DFT results

Compound & Space group & System & Functional & Remark & Isotropic ¹⁷⁷Hf hyperfine coupling a [MHz] & Axial ¹⁷⁷Hf hyperfine coupling b (A∥ = a + 2b) [MHz] \\
\hline
monoclinic hafnium dioxide & P21/c & Be_Hf, charge -1, spin 1/2, about C1 symmetry, nucleus: Hf with 7 O at 2.02 to 2.25 Å, 4.23 Å from the atom with the most spin & DD-PBE0 on HSE06 geometries & this charge is never the stable one; the isotropic part lacks core polarization & 30.7 & 5.08 \\